{"compound": "silicon monovacancy near the interface of Si4O5N2 with the (001) face of silicon", "system": "7.7 Å into the Si from interface 1, at a site bonded to 4 Si", "method": "DFT-r2SCAN", "remark": "one site in one model; one charge is only metastable; a nearby site is lower; a lower state of another sort isn't counted; a broken-symmetry spin state; the same calculation in HSE06 missed its lab check", "thermodynamic transition level ε(+1/0) relative to the Si valence band maximum [eV]": -0.11}
{"compound": "otherwise H-covered diamond(110)", "system": "reaction C2H4(g) → C2H4* (addition to dangling bonds; one C atom bonds to each site) at two top atoms that face each other across a trough (bare C and bare C), 1.07 nm² cell", "method": "RPBE//r2SCAN+rVV10", "remark": "not checked against measurements", "binding energy before reaction (negative if bound) [eV]": 0.20, "overall reaction energy, from the separated reactants to the product [eV]": -2.46}
{"compound": "Ga vacancy near the interface of coherently strained Al0.25Ga0.75N on GaN(0001)", "system": "1.0 Å into the Al0.25Ga0.75N from interface 2, the N face, (000-1), of GaN against Al0.25Ga0.75N, at a site bonded to 4 N", "method": "HISS", "remark": "one site in one model; the defect moves or rebonds away from this site; a broken-symmetry spin state; the same calculation in HSE06 missed its lab check", "effective correlation energy U for defect charge q = +1 [eV]": 1.09}
{"compound": "adsorbate-free Ta(110)", "system": "O atom (in CO; bonded to C, and to 2 Ta of the surface) of the adsorbed product of the step Mo(CO)6 → Mo(CO)5* + CO*, coverage 0.81 per nm²", "method": "RPBE ΔSCF on r2SCAN+rVV10 geometries", "remark": "not checked against measurements; the product may have lower forms", "O 1s XPS chemical shift (work function of the adsorbate-free surface added) from O bound to C in gas-phase molybdenum hexacarbonyl [eV]": -3.23}
{"compound": "Ge(100)-(2×1), with one OH and one H on each dimer, and every OH on the same side of the row", "system": "surface Ge atom (bonded to 2 Ge, and to 2 O of the adsorbate; 1.6 Å below the adsorbate-free surface's top heavy atom) beside reacted RuO4 (turned into HO4Ru (with H from the slab, on Ge)), coverage 0.78 per nm²", "method": "r2SCAN on r2SCAN+rVV10 geometries", "remark": "other products may be lower", "ground-state q_Bader(Ge) [e]": 1.12, "Ge Bader charge (core-hole state, incl. hole charge) [e]": 1.04}
{"compound": "the reaction SiHCl3* → SiHCl2* + Cl* on Si-terminated MnP-type RhSi(011) (axes b < a < c) precovered with 10.1 F per nm²", "system": "1.58 nm² cell", "method": "harmonic transition-state theory on rev-vdW-DF2", "remark": "this method missed its lab check on clean surfaces' barriers; the surface itself rearranges; the layer rearranges into a lower form than its reference; the layer has a lower arrangement that the search missed; counts from the reactant's rearranged layer; the top may be too high, as its layer is in a higher form than the reactant's; may include a further rebuilding of the surface", "log10 of the rate constant of the forward reaction in s⁻¹ at 200 °C": -7.9, "log10 of the rate constant of the forward reaction in s⁻¹ at 300 °C": -4.4, "log10 of the rate constant of the forward reaction in s⁻¹ at 400 °C": -2.0}
{"compound": "polar orthorhombic (Pca21) Hf0.5Zr0.5O2 with Mg on 6.25% of the cation sites and Nb on 12.5% of the cation sites", "system": "stress-free, one quasi-random Hf13Zr13Nb4Mg2O64 cell", "method": "DFT-HSE06", "remark": "not checked against measurements", "isotropic aggregate bulk modulus, (K_V + K_R)/2 [GPa]": 183, "modulus of rigidity (Hill average) [GPa]": 102}
{"compound": "rhombohedral indium gallium zinc oxide (ZnInGaO4)", "space_group": "R3m, rhombohedral", "system": "bromine dopant on an oxygen site (Br(O)), ordered model, (1 Ga + 3 Zn)-coordinated O site, charge +1, no free-carrier scattering, 1e20 defects/cm³, averaged over directions", "method": "HSE06 (partly with r2SCAN force constants) + T-matrix and Boltzmann transport", "remark": "the same calculation in r2SCAN missed its lab check on dopants that give free carriers; the defect's scattering is probably a little low; the real, disordered material conducts heat much less well", "lattice thermal conductivity κ_L at 300 K for a boundary mean free path of 20 nm [W/(m·K)]": 4.91, "lattice thermal conductivity κ_L at 300 K for a boundary mean free path of 100 nm [W/(m·K)]": 7.95, "lattice thermal conductivity κ_L at 300 K for a boundary mean free path of 1000 nm [W/(m·K)]": 12.8}
{"compound": "the gas-phase ligand exchange MoOF4 + Al(C2H5)3 → MoO(C2H5)F3 + Al(C2H5)2F", "method": "transition-state theory with Eckart tunneling on ωB97M-V//ωB97X-D3(BJ)", "remark": "not checked against measurements; overstated, as the saddle lies below the reactants", "log₁₀ reaction probability per collision (100 °C, high-pressure limit)": 0.0, "log₁₀ reaction probability per collision (200 °C, high-pressure limit)": -0.1, "log₁₀ reaction probability per collision (300 °C, high-pressure limit)": -0.7, "log₁₀ reaction probability per collision (400 °C, high-pressure limit)": -1.3}
{"compound": "clean MgO(100) slab", "system": "band of the umbrella of CH3 bonded to Si (2 modes per cell) at the reacting site after the step SiMe3(NMe2) → SiMe3* + NMe2*, 1.4 nm² cell", "method": "HSE06-D3(BJ)", "remark": "not checked against measurements; the product may have lower forms", "infrared intensity I_⊥ (per cell, field perpendicular to the surface plane) [km/mol]": 16}
{"compound": "pristine GaAs(110)", "system": "C atom (bonded to 2 H, O and C; one of 4 alike) of intact adsorbed Si(OEt)4, coverage 0.74 per nm²", "method": "HSE06 ΔSCF on r2SCAN+rVV10 geometries", "remark": "its lab check passed, but had no case like this; less sure, as electrons probably drifted into a level that the hole pulls down", "C 1s binding energy (referenced to the vacuum level of the adsorbate-free surface, calibrated to one measured line) [eV]": 291.74}
{"compound": "the first intermediate in the aqueous cleavage of the Si-N bond of Si(NHSiH3)(NH2)2-NH2 (a cluster model of silicon nitride) by OH⁻ with N(CH3)4⁺", "system": "3 further explicit waters, etchant at 1 mol/L, its parts already together, associative path; at this point: adduct", "method": "B3LYP-D4/C-PCM", "Si–N distance to the leaving group [Å]": 1.749, "length of the new Si-O bond [Å]": 1.848, "∠(new ligand–central atom–leaving group) [degrees]": 89}